Crystal & Case & Method & Si-O distance at the transition state (a bond that the reaction forms) [Å] & N-H distance at the transition state (a bond that the reaction forms, shorter of two) [Å] & N-H distance at the transition state (a bond that the reaction forms, longer of two) [Å] & Oxygen–hydrogen separation in the transition state for the bond that breaks [angstrom] & Nitrogen–hydrogen separation in the transition state for the bond that breaks [angstrom] & Transition-state imaginary frequency ν‡ (lower limit) [cm-1] \\
\hline
β-Si3N4(0001) with NH2 and NH coverages of 6.0 and 6.0 nm⁻² & etch step (*N)2(*NH)Si(OH) + H2O(g) → (*N)2Si(OH)2···*NH2 (H2O adding across the Si-N back bond (to *NH), with a neighbouring group of the surface as the proton's relay), simulation box with 1.50 nm² in-plane area & r2SCAN+rVV10 & 1.80 & 1.06 & 1.60 & 1.67 & 1.11 & 228 \\